DFT results

HSE06 predicts that Ir2NiCu2Al5 in Cm (-3% biaxial strain in the (010) plane) has a density of states N(E) averaged over approximately EF ± 0.2 eV of 0.308 states/eV per atom.

rSCAN predicts that Ta2AuAl in I4/mmm has a density of states N(E) averaged over approximately EF ± 0.2 eV of 0.506 states/eV per atom and a mean Fermi velocity ⟨vF⟩ of 5.138 10⁵ m/s.

HSE06 predicts that NbRuCoPt in Pmmm (+3% biaxial strain in the (001) plane, other dimensions held) has a density of states N(E) averaged over approximately EF ± 0.2 eV of 0.278 states/eV per atom and a mean Fermi velocity ⟨vF⟩ of 6.649 10⁵ m/s.

LDA predicts that Ni5CuGa4 in P4/mmm (-2.4% biaxial strain in the (001) plane) has a density of states N(E) averaged over approximately EF ± 0.2 eV of 0.468 states/eV per atom.

HSEsol gives Ti3MoRu3Co in P4mm (+3% biaxial strain in the (100) plane) a density of states N(E) averaged over approximately EF ± 0.2 eV of 0.281 states/eV per atom, a degree of spin polarisation around EF of 13.05 % and a maximum atom-resolved spin moment of 2.000 μB.

r2SCAN gives Ti5VAlC3 in R3m (+1% uniaxial strain along [0001]) a density of states N(E) averaged over approximately EF ± 0.2 eV of 0.493 states/eV per atom, a degree of spin polarisation around EF of 45.16 % and a maximum atom-resolved spin moment of 1.322 μB.

OFR2 gives Sc2OsAu in P4/mmm a density of states N(E) averaged over approximately EF ± 0.2 eV of 0.457 states/eV per atom and a mean Fermi velocity ⟨vF⟩ of 5.855 10⁵ m/s.

LDA predicts that Hf3TaP4 in P3m1 (on the lattice of Hf3ZrP4) has a density of states N(E) averaged over approximately EF ± 0.2 eV of 0.354 states/eV per atom.

PBEsol predicts that Ce2RhCuGe4 in Amm2 (remark: doubtful) has a density of states N(E) averaged over approximately EF ± 0.2 eV of 1.805 states/eV per atom and a degree of spin polarisation around EF of 13.37 %.

PBEsol gives WCoNi6 in Fmmm a density of states N(E) averaged over approximately EF ± 0.2 eV of 1.185 states/eV per atom, a degree of spin polarisation around EF of -25.68 % and a maximum atom-resolved spin moment of 0.821 μB.

LDA gives Ni3CuAl2 in P3m1 (+2.4% biaxial strain in the (11-20) plane) a density of states N(E) averaged over approximately EF ± 0.2 eV of 0.713 states/eV per atom, an energy relative to the unstrained structure of 12.74 meV atom⁻¹ and a mean in-plane stress σ∥ (positive = tensile) of 7.245 GPa.

MS0 gives La2OsRhSi4 in Amm2 (+2% uniaxial strain along [100]) a density of states N(E) averaged over approximately EF ± 0.2 eV of 0.420 states/eV per atom.

HSEsol+SOC predicts that Pb3MgO in Pm-3m (remark: doubtful) has a density of states N(E) averaged over approximately EF ± 0.2 eV of 0.248 states/eV per atom.

LDA gives TiP-type HfAs (+3% biaxial strain in the (0001) plane, other dimensions held) a density of states N(E) averaged over approximately EF ± 0.2 eV of 0.308 states/eV per atom, an energy relative to the unstrained structure of 29.20 meV atom⁻¹ and a mean in-plane stress σ∥ (positive = tensile) of 8.051 GPa.

r2SCAN gives MgAg5 in P-62m a density of states N(E) averaged over approximately EF ± 0.2 eV of 0.271 states/eV per atom.

HSE06 gives NbPt2Co in P4/mmm a density of states N(E) averaged over approximately EF ± 0.2 eV of 0.266 states/eV per atom and a mean Fermi velocity ⟨vF⟩ of 3.906 10⁵ m/s.

TASK gives HfTiAs in P-62m (on the lattice of HfTiP) a density of states N(E) averaged over approximately EF ± 0.2 eV of 0.778 states/eV per atom.

PBEsol predicts that CoPt2Pd in P4/mmm has a density of states N(E) averaged over approximately EF ± 0.2 eV of 1.079 states/eV per atom, a mean Fermi velocity ⟨vF⟩ of 3.811 10⁵ m/s, a degree of spin polarisation around EF of -25.27 %, an arithmetic mean of the Voigt and Reuss shear moduli of 101.5 GPa, a Hill-averaged Young's modulus of 267.9 GPa and a C11 of 437.9 GPa.

EV93 predicts that BaCu3O4 in Cmmm has a density of states N(E) averaged over approximately EF ± 0.2 eV of 0.188 states/eV per atom, a degree of spin polarisation around EF of 31.62 % and a maximum atom-resolved spin moment of 0.413 μB.

HISS gives CeAu2Si2 in I4/mmm a density of states N(E) averaged over approximately EF ± 0.2 eV of 0.803 states/eV per atom, a degree of spin polarisation around EF of 75.28 % and a maximum atom-resolved spin moment of 0.984 μB. Experimentally, CeAu2Si2 (I4/mmm) has an ordered moment of 1.29 μB (for Ce, neutron diffraction).

PBEsol gives HfTa4 in Fmmm (on the lattice of TiTa4) a density of states N(E) averaged over approximately EF ± 0.2 eV of 1.386 states/eV per atom.

PBEsol predicts that Ru2CoAl2 in I4/mmm has a density of states N(E) averaged over approximately EF ± 0.2 eV of 0.828 states/eV per atom, a degree of spin polarisation around EF of -25.52 % and a maximum atom-resolved spin moment of 1.919 μB.

MVS predicts that PdCu8 in I4/mmm (+2.4% uniaxial strain along [001]) (remark: doubtful: the k-mesh, or the interpolation on it, may be too coarse) has a density of states N(E) averaged over approximately EF ± 0.2 eV of 0.268 states/eV per atom.

WC predicts that Mn4HgGaC2 in P-6m2 (no spin) has a density of states N(E) averaged over approximately EF ± 0.2 eV of 1.400 states/eV per atom.

MVS gives In2B2NAs3 in Amm2 a density of states N(E) averaged over approximately EF ± 0.2 eV of 0.366 states/eV per atom.

MS1 gives Mo4AlRuN2 in P-6m2 (-1.5% uniaxial strain along [11-20]) a density of states N(E) averaged over approximately EF ± 0.2 eV of 0.593 states/eV per atom.

r2SCAN gives Co2NiAg3 in P3m1 (+1% biaxial strain in the (0001) plane) a density of states N(E) averaged over approximately EF ± 0.2 eV of 0.729 states/eV per atom, a degree of spin polarisation around EF of -61.47 % and a maximum atom-resolved spin moment of 2.028 μB.

PBEsol gives Hf2Ge in I4/mcm (-3% uniaxial strain along [110]) (remark: doubtful) a density of states N(E) averaged over approximately EF ± 0.2 eV of 0.409 states/eV per atom.

LDA gives W2AgTe4 in P3m1 (on the lattice of Nb2AgTe4) a density of states N(E) averaged over approximately EF ± 0.2 eV of 0.552 states/eV per atom.

BEEF-vdW predicts that BaMg2LaNi in P4/mmm has a density of states N(E) averaged over approximately EF ± 0.2 eV of 0.628 states/eV per atom.

r2SCAN+rVV10 gives Ti2Co4Al3 in P-3m1 a density of states N(E) averaged over approximately EF ± 0.2 eV of 0.433 states/eV per atom, a degree of spin polarisation around EF of 17.68 % and a maximum atom-resolved spin moment of 1.263 μB.

rev-vdW-DF2 gives hydrogen chloride (HCl) in Fm-3m (at 1.5 GPa) a density of states N(E) averaged over approximately EF ± 0.2 eV of 0.326 states/eV per atom and a mean Fermi velocity ⟨vF⟩ of 3.105 10⁵ m/s.